DFT results

CsRbMg2Bi2 (P4mm) by MACE-MPA-0 (machine-learned potential) -> average volume per atom 38.4 A^3/atom
ScSb2S4Br (C2/m) by DFT-HSE06 -> theoretical lowest direct band-gap energy E_dir 2.065 eV
BeZnTe2 (P3m1), -0.75% biaxial strain parallel to (0001) by HSE06+BSE -> n(589 nm) with excitonic effects 3.116
Hf2TiSe3S3 (P1) by vdW-DF2 -> average volume per atom 25.3 A^3/atom
Pd8Al (I4/mmm) by PET-MAD-S 1.6 (machine-learned potential) -> modulus of rigidity (Hill average) 43.85 GPa, polycrystalline Young's modulus (Hill) 121.2 GPa, C11 253.4 GPa, C12 104.2 GPa, C13 155.8 GPa, C33 200.3 GPa
Zr2In2N (R-3m) by DFT-r2SCAN -> average volume per atom 19.3 A^3/atom
Sr2AgCuSe4 (C2/m) by MACE-MPA-0 (machine-learned potential) (remark: without LO-TO splitting) -> highest optical phonon frequency at Γ 233 cm^-1
Ca2ScBiO6 (R-3) by optB88-vdW -> theoretical bandgap energy 2.09 eV
Sc2CaSnO6 (R3) by DFT-r2SCAN -> crystal density 4.604 g cm⁻³, mean nearest-neighbour distance 2.074 Å, a 5.447 Å, unit-cell edge length c 14.52 Å, average Ca-site bond length (6 nearest neighbors) 2.364 Å
inverse Heusler Ti2CoSi by TASK -> net magnetic moment μ 0.75 μB per atom
Ag2PbBr4 (C2/m) by DFT (LDA) (remark: doubtful: it includes the strain energy of another functional's geometry) -> formation enthalpy -0.72 eV per atom
dihafnium nitride (Pnnm) by DFT-r2SCAN (remark: without LO-TO splitting) -> highest optical phonon frequency at Γ 555 cm^-1
Pb3MgGeTe5 (R3m), in the unit cell of Pb3MgSnTe5 by DFT-r2SCAN -> mean nearest-neighbour distance 3.116 Å, average Ge-site bond length (6 nearest neighbors) 3.079 Å
ditungsten nitride (P6_3/mmc), +0.8% biaxial strain parallel to (0001) by PET-OMAD-S (machine-learned potential) -> minimum optical phonon frequency ω_min at the Γ point (imaginary modes negative) 91.66 cm^-1
PdPt3Zn4 (P4/mmm), in the unit cell of PdAu3Zn4 by DFT-PBEsol (remark: without LO-TO splitting) -> highest optical phonon frequency at Γ 176 cm^-1
Ba3S2Te (P-3m1), in the unit cell of Pb3S2Te by DFT-PBEsol -> minimum optical phonon frequency ω_min at the Γ point (imaginary modes negative) 89.38 cm^-1